Calculated properties

amorphous In-Ga-Zn oxide (In:Ga:Zn = 2:1:2), O atom (neighbours Zn at 1.89 Å (which has 4 O), Zn at 2.00 Å (4 O), In at 2.06 Å (6 O), Zn at 2.22 Å (5 O)), defect-free, quenched sample 4, rearranged to a lower form, 1 eV broadening, energy scale calibrated to ZnO's measured peak by LAK with a full core hole on r2SCAN geometries (remark: not checked against measurements; a learned potential made the glass) => O K-edge absorption cross section at the 1st of 2 peaks 0.89 Mb, X-ray absorption cross-section σ at the 2nd of 2 O K-edge peaks 0.58 Mb
non-crystalline In-Ga oxide of metal composition In:Ga = 1:1, O atom (of a hydroxyl; neighbours Ga at 1.92 Å (which has 5 O), In at 2.21 Å (6 O), In at 2.52 Å (6 O); H at 0.969 Å; 0.97 Å from the defect) at interstitial H (charge +1; as a hydroxyl; nearest metals Ga at 2.4 Å, In at 2.6 Å, Ga at 2.9 Å, In at 3.0 Å and In at 3.2 Å), broadened by 1 eV, energy scale aligned to the experimental peak of ZnO by r2SCAN with half a core hole (remark: not checked against measurements; a learned potential made the glass) => O K-edge absorption cross section at the 1st of 3 peaks 1.29 Mb, X-ray absorption cross-section σ at the 2nd of 3 O K-edge peaks 1.15 Mb, O K-edge XANES intensity at the top of peak 3 of 3 (as a cross section) 0.52 Mb
amorphous In-Ga-Zn oxide (In:Ga:Zn = 5:1:6), O atom (neighbours Zn at 1.93 Å (which has 4 O), Zn at 1.94 Å (5 O), Zn at 1.94 Å (4 O), Zn at 2.10 Å (5 O)), defect-free, quenched sample 1, 1 eV broadening, energy scale calibrated to ZnO's measured peak by LAK with a full core hole on r2SCAN geometries (remark: not checked against measurements; a learned potential made the glass) => O K-edge absorption cross section at the 1st of 2 peaks 1.24 Mb, X-ray absorption cross-section σ at the 2nd of 2 O K-edge peaks 1.05 Mb
a-InGaZnO (In:Ga:Zn = 2:1:1), O atom (neighbours Zn at 1.97 Å (which has 5 O), In at 2.10 Å (5 O), In at 2.21 Å (5 O), In at 2.48 Å (5 O)), melt-quench model no. 4, without defects, 1 eV smearing, energy calibration from the experimental ZnO peak position by r2SCAN with half a core hole (remark: not checked against measurements; a learned potential made the glass) => O K-edge absorption cross section at the 1st of 4 peaks 0.99 Mb, X-ray absorption cross-section σ at the 2nd of 4 O K-edge peaks 1.00 Mb, O K-edge XANES intensity at the top of peak 3 of 4 (as a cross section) 0.58 Mb, absolute height of the 4th of 4 oxygen K-edge XAS peaks 0.69 Mb
amorphous In-Ga oxide (In:Ga = 3:1), O atom (neighbours Ga at 1.78 Å (which has 4 O), In at 2.06 Å (6 O), In at 2.08 Å (5 O)), defect-free, quenched sample 4, 1 eV broadening, energy scale calibrated to ZnO's measured peak by r2SCAN with half a core hole (remark: not checked against measurements; a learned potential made the glass) => O K-edge absorption cross section at the 1st of 3 peaks 1.02 Mb, X-ray absorption cross-section σ at the 2nd of 3 O K-edge peaks 0.81 Mb, O K-edge XANES intensity at the top of peak 3 of 3 (as a cross section) 0.59 Mb
InGaZnO4 (amorphous, low density, 4.75 g/cm³), O atom (neighbours In at 2.12 Å (which has 5 O), In at 2.19 Å (5 O), In at 2.38 Å (5 O)), melt-quench model no. 3, without defects, 1 eV smearing, energy calibration from the experimental ZnO peak position by LAK with a full core hole on r2SCAN geometries (remark: not checked against measurements; a learned potential made the glass) => O K-edge absorption cross section at the 1st of 2 peaks 1.11 Mb, X-ray absorption cross-section σ at the 2nd of 2 O K-edge peaks 0.58 Mb
a-InGaZnO (In:Ga:Zn = 1:2:1), O atom (neighbours Ga at 1.84 Å (which has 4 O), Ga at 1.86 Å (4 O), Zn at 1.89 Å (4 O); 2.48 Å from the defect) at an O vacancy (charge +2; the missing O was bonded to 3 Ga; nearest metals Ga at 2.5 Å, Ga at 2.7 Å, Ga at 3.3 Å, Zn at 3.3 Å and Zn at 3.4 Å), broadened by 1 eV, energy scale aligned to the experimental peak of ZnO by r2SCAN with half a core hole (remark: not checked against measurements; a learned potential made the glass; includes a lasting rearrangement of the glass) => O K-edge absorption cross section at the 1st of 2 peaks 1.33 Mb, X-ray absorption cross-section σ at the 2nd of 2 O K-edge peaks 0.84 Mb
non-crystalline In-Zn oxide of metal composition In:Zn = 1:3, O atom (neighbours Zn at 1.88 Å (which has 4 O), Zn at 2.07 Å (5 O), Zn at 2.14 Å (4 O), In at 2.22 Å (5 O)), melt-quench model no. 1, without defects, 1 eV smearing, energy calibration from the experimental ZnO peak position by r2SCAN with a full core hole (remark: not checked against measurements; a learned potential made the glass) => O K-edge absorption cross section at the 1st of 2 peaks 0.91 Mb, X-ray absorption cross-section σ at the 2nd of 2 O K-edge peaks 0.66 Mb
amorphous In2O3, O atom (neighbours In at 2.04 Å (which has 5 O), In at 2.06 Å (6 O), In at 2.06 Å (5 O)), defect-free, quenched sample 2, 1 eV broadening, energy scale calibrated to ZnO's measured peak by LAK with a full core hole on r2SCAN geometries (remark: not checked against measurements; a learned potential made the glass) => O K-edge absorption cross section at the 1st of 3 peaks 0.67 Mb, X-ray absorption cross-section σ at the 2nd of 3 O K-edge peaks 0.88 Mb, O K-edge XANES intensity at the top of peak 3 of 3 (as a cross section) 0.91 Mb
amorphous In-Ga-Zn oxide (In:Ga:Zn = 3:1:1), O atom (neighbours In at 2.10 Å (which has 6 O), In at 2.12 Å (5 O), In at 2.14 Å (6 O)), defect-free, quenched sample 3, 1 eV broadening, energy scale calibrated to ZnO's measured peak by r2SCAN with half a core hole (remark: not checked against measurements; a learned potential made the glass) => O K-edge absorption cross section at the 1st of 4 peaks 1.27 Mb, X-ray absorption cross-section σ at the 2nd of 4 O K-edge peaks 0.81 Mb, O K-edge XANES intensity at the top of peak 3 of 4 (as a cross section) 0.79 Mb, absolute height of the 4th of 4 oxygen K-edge XAS peaks 0.44 Mb
amorphous In-Ga-Zn oxide (In:Ga:Zn = 10:1:1), O atom (neighbours In at 2.08 Å (which has 5 O), In at 2.17 Å (5 O), In at 2.31 Å (6 O), In at 2.42 Å (6 O); 2.47 Å from the defect) at an O vacancy (charge +2; the missing O was bonded to 4 In; nearest metals In at 2.3 Å, In at 2.4 Å, In at 2.4 Å, In at 2.8 Å and In at 3.4 Å), 1 eV broadening, energy scale calibrated to ZnO's measured peak by r2SCAN with half a core hole (remark: not checked against measurements; a learned potential made the glass) => O K-edge absorption cross section at the 1st of 4 peaks 1.11 Mb, X-ray absorption cross-section σ at the 2nd of 4 O K-edge peaks 0.81 Mb, O K-edge XANES intensity at the top of peak 3 of 4 (as a cross section) 0.74 Mb, absolute height of the 4th of 4 oxygen K-edge XAS peaks 0.51 Mb
amorphous In-Ga-Zn oxide (In:Ga:Zn = 4:2:3), O atom (neighbours Ga at 1.90 Å (which has 4 O), Ga at 1.99 Å (4 O), In at 2.19 Å (5 O), In at 2.54 Å (5 O); 2.11 Å from the defect) at an O vacancy (charge +2; the missing O was bonded to 3 In; nearest metals In at 2.3 Å, In at 2.4 Å, In at 2.7 Å, Ga at 3.0 Å and Zn at 3.1 Å), 1 eV broadening, energy scale calibrated to ZnO's measured peak by LAK with a full core hole on r2SCAN geometries (remark: not checked against measurements; a learned potential made the glass; includes a lasting rearrangement of the glass) => O K-edge absorption cross section at the 1st of 4 peaks 0.77 Mb, X-ray absorption cross-section σ at the 2nd of 4 O K-edge peaks 0.81 Mb, O K-edge XANES intensity at the top of peak 3 of 4 (as a cross section) 0.97 Mb, absolute height of the 4th of 4 oxygen K-edge XAS peaks 0.40 Mb